Calculated properties

InSc<sub>2</sub>BN<sub>4</sub> (I-4m2)
functional: PBE
mean atomic volume: 11.2 Å3/atom